DFT results

4H-SiC (P63mc) doped with phosphorus to 1.3×10²¹ cm⁻³ (2.78% of the carbon sites) (neutral impurity under periodic boundary conditions, hexagonal-layer site surrounded by 4 Si, site-symmetry group 3m, cell held at the undoped r2SCAN lattice, without spin-orbit coupling) was studied in LAK on r2SCAN geometries (remark: not checked against measurements; another form is close in energy, and other methods may prefer it), where its Fermi level relative to the conduction band minimum in the rigid-band model of the undoped host with the same number of electrons equals 0.370 eV and its Fermi-level DOS of the undoped crystal in the rigid-band approximation (RBA) at the same electron density n equals 7.9e+21 per eV per cm³.
Within r2SCAN with half a core hole, an O atom (neighbours Ga at 1.83 Å (which has 4 O), Ga at 1.83 Å (4 O), Ga at 2.02 Å (6 O)) in amorphous form of Ga2O3 (quenched structure 1, no defects, broadening of 1 eV, energy axis shifted so the ZnO peak matches experiment) (remark: not checked against measurements; a learned potential made the glass) is found to have an absolute height of the 1st of 3 peaks in the oxygen K-edge absorption spectrum of 1.06 Mb, an O K-edge XAS peak cross-section (peak 2 of 3) of 1.20 Mb and an O K-edge absorption cross section at the 3rd of 3 peaks of 0.51 Mb.
Within RPBE, Cl substitution for Ni at the (110) TB in MnP-type NiSi (0.68 nm² per solute atom) (remark: not checked against measurements; the solute relaxes over 1 Å off that site) is found to have a segregation energy at the most stable site, relative to a substitutional site in bulk NiSi (negative = favorable segregation) of -1.16 eV.
Within PBEsol + Boltzmann transport, Ni2ZrSi2 [#139] (remark: the same calculation in r2SCAN missed its lab check) is found to have a ρ_ph along the a axis at 295 K of 15.3 uOhm cm, an electron-phonon resistivity at 295 K along [001] of 8.53 uOhm cm and a ρ_ph,avg at 295 K (average over directions) of 12.1 uOhm cm.
Within r²SCAN, a C(O)-Cl(O) pair in m-ZrO2 (charge +3, at a 3-fold site of O, C1 symmetry, local vibrational mode: the only one, mainly a stretch of O-C) (remark: its lab check passed, but had no case like this) is found to have a ¹²C→¹³C isotope shift of the harmonic frequency for the defect's C atom of -22.1 1/cm and a harmonic wavenumber shift Δν for ¹⁸O-for-¹⁶O substitution at one oxygen atom 1.44 Å from the defect's carbon of -13.0 1/cm.
an O vacancy near the interface of amorphous SiO2 on monolayer MoS2 (2.5 Å into the amorphous SiO2 from interface 1, total charge 0, reaction: among the atoms of Si-Si + a free H atom, a step that breaks S-H and Si-Si and forms Si-O and Si-H) was studied in r2SCAN+rVV10 (remark: one path at one site in one model; a more direct path may be much lower; the start was held apart, and is no minimum; may include a change elsewhere in the stack; more than one step, with one saddle converged; the path dips below its end; only H's modes are counted; not checked against measurements), where its zero-point vibrational energy (ZPVE) correction to the forward barrier height, with H equals -0.118 eV, its zero-point energy correction to the forward activation energy, with deuterium equals -0.084 eV, its zero-point vibrational energy correction to the reverse activation barrier, ordinary hydrogen (¹H) equals -0.157 eV, its zero-point vibrational energy correction to the reverse activation barrier, deuterium isotope equals -0.111 eV, its ΔZPE of reaction for H equals 0.039 eV and its reaction-energy shift from zero-point motion for ²H equals 0.028 eV.
The Ti-C pair (Ti on Cu's site and interstitial C) in Cu [Fm-3m] (108-site supercell) was studied in r²SCAN (remark: not checked against measurements; only an order of magnitude, with no vibrational entropy), where its log₁₀ K_eq for the pairing reaction X + Y ⇌ XY at 100 °C (dilute limit, concentrations normalized per host atom) equals 12.1 and its log₁₀ K_eq for the pairing reaction X + Y ⇌ XY at 400 °C (dilute limit, concentrations normalized per host atom) equals 7.1.
H2O adsorbed on a full inhibitor layer of benzaldehyde (bound by benzaldehyde → C7H5O* + ½ H2; 2.0 per nm²) on clean W(110) (lateral cell area 1.48 nm², under 10 Pa of gas) was studied in transition-state theory on rev-vdW-DF2//r2SCAN+rVV10 (remark: r2SCAN+rVV10 missed its lab check on layers' densities and losses; includes a rearrangement of the surface), where its common logarithm of the fraction of sites occupied by the intact molecule at equilibrium at 250 °C, disregarding reactions equals -9.2.